First-principles data

[r2SCAN molecular dynamics] Si (Fd-3m, cubic), Si PKA, primary knock-on atom with 4 bonds to silicon, 0 K simulation cell of 144 atoms, launched roughly 3° off [221] and 19° from head-on toward a bonded neighbor, launch line passing 0.8 Å from the silicon atom 2.2 Å ahead: maximum excursion d_max of the primary knock-on atom (PKA) following a recoil of 6.91 eV = 0.89 Å, maximum excursion d_max of the primary knock-on atom (PKA) following a recoil of 8.29 eV = 1.02 Å, maximum excursion d_max of the primary knock-on atom (PKA) following a recoil of 9.95 eV = 1.28 Å, maximum excursion d_max of the primary knock-on atom (PKA) following a recoil of 11.9 eV = 1.74 Å, maximum excursion d_max of the primary knock-on atom (PKA) following a recoil of 14.3 eV = 2.19 Å, maximum excursion d_max of the primary knock-on atom (PKA) following a recoil of 15.7 eV = 2.36 Å
[r2SCAN molecular dynamics] SiO2, recoiling O atom, α-quartz structure, bonded to 2 Si, 180-atom cell at 0 K, kicked along [-0.78 1 -0.22 -0.16], 89° from pointing at a bonded neighbour, on a line that passes 0.8 Å from the O atom 3.5 Å ahead: maximum excursion d_max of the primary knock-on atom (PKA) following a recoil of 11.9 eV = 1.91 Å, maximum excursion d_max of the primary knock-on atom (PKA) following a recoil of 13.1 eV = 3.39 Å, maximum excursion d_max of the primary knock-on atom (PKA) following a recoil of 14.3 eV = 3.49 Å
[r2SCAN molecular dynamics] MgO (Fm-3m, cubic), O PKA, primary knock-on atom with 6 bonds to magnesium, 0 K simulation cell of 184 atoms, launched roughly 3° off [111] and 53° from head-on toward a bonded neighbor, launch line passing 0.2 Å from the magnesium atom 3.6 Å ahead: maximum excursion d_max of the primary knock-on atom (PKA) following a recoil of 11.9 eV = 1.64 Å, maximum excursion d_max of the primary knock-on atom (PKA) following a recoil of 14.3 eV = 1.84 Å, maximum excursion d_max of the primary knock-on atom (PKA) following a recoil of 17.2 eV = 2.01 Å, maximum excursion d_max of the primary knock-on atom (PKA) following a recoil of 20.6 eV = 2.19 Å, maximum excursion d_max of the primary knock-on atom (PKA) following a recoil of 24.8 eV = 2.34 Å, maximum excursion d_max of the primary knock-on atom (PKA) following a recoil of 29.7 eV = 2.45 Å
[r2SCAN molecular dynamics] HfO2, O PKA, monoclinic baddeleyite structure, axes a < b < c, β = 99°, bonded to 3 Hf, 192-atom cell at 0 K, kicked along [0.79 -1 0.68], 33° from pointing at a bonded neighbour, on a line that passes 1.0 Å from the O atom 2.6 Å ahead: maximum excursion d_max of the primary knock-on atom (PKA) following a recoil of 29.7 eV = 5.45 Å
[r2SCAN molecular dynamics] SiGe (F-43m), recoiling Si atom, bonded to 4 Ge, 144-atom cell at 0 K, kicked along [-1 -0.72 0.65], 11° from pointing at a bonded neighbour, on a line that passes 0.5 Å from the Ge atom 2.4 Å ahead: maximum excursion d_max of the primary knock-on atom (PKA) following a recoil of 6.91 eV = 0.82 Å, maximum excursion d_max of the primary knock-on atom (PKA) following a recoil of 8.29 eV = 0.97 Å, maximum excursion d_max of the primary knock-on atom (PKA) following a recoil of 9.95 eV = 1.10 Å, maximum excursion d_max of the primary knock-on atom (PKA) following a recoil of 11.9 eV = 1.21 Å, maximum excursion d_max of the primary knock-on atom (PKA) following a recoil of 14.3 eV = 1.27 Å, maximum excursion d_max of the primary knock-on atom (PKA) following a recoil of 17.2 eV = 1.99 Å
[r2SCAN molecular dynamics] Si3N4, Si PKA, β-Si3N4 structure, bonded to 4 N, 182-atom cell at 0 K, kicked along [0.18 -0.36 0.18 -1], 49° from pointing at a bonded neighbour, on a line that passes 0.8 Å from the Si atom 4.1 Å ahead: maximum excursion d_max of the primary knock-on atom (PKA) following a recoil of 11.9 eV = 1.39 Å, maximum excursion d_max of the primary knock-on atom (PKA) following a recoil of 14.3 eV = 1.67 Å, maximum excursion d_max of the primary knock-on atom (PKA) following a recoil of 17.2 eV = 2.01 Å, maximum excursion d_max of the primary knock-on atom (PKA) following a recoil of 20.6 eV = 2.33 Å, maximum excursion d_max of the primary knock-on atom (PKA) following a recoil of 24.8 eV = 2.60 Å, maximum excursion d_max of the primary knock-on atom (PKA) following a recoil of 29.7 eV = 2.81 Å
[r2SCAN molecular dynamics] AlN (P63mc), recoiling Al atom, wurtzite structure, bonded to 4 N, 192-atom cell at 0 K, kicked along [0.78 0.11 -0.89 -1], 52° from pointing at a bonded neighbour, on a line that passes 1.0 Å from the Al atom 4.2 Å ahead: maximum excursion d_max of the primary knock-on atom (PKA) following a recoil of 35.7 eV = 3.43 Å, maximum excursion d_max of the primary knock-on atom (PKA) following a recoil of 39.1 eV = 3.72 Å, maximum excursion d_max of the primary knock-on atom (PKA) following a recoil of 42.8 eV = 4.72 Å
[r2SCAN molecular dynamics] GaAs (F-43m, cubic), As PKA, primary knock-on atom with 4 bonds to Ga, directed along [-0.2 -1 -0.57], 29° from head-on with a bonded neighbor, aimed 1.2 Å wide of the Ga atom 2.1 Å ahead, 144-atom system at 0 K: maximum excursion d_max of the primary knock-on atom (PKA) following a recoil of 20.6 eV = 3.50 Å, maximum excursion d_max of the primary knock-on atom (PKA) following a recoil of 22.6 eV = 3.44 Å, maximum excursion d_max of the primary knock-on atom (PKA) following a recoil of 24.8 eV = 3.36 Å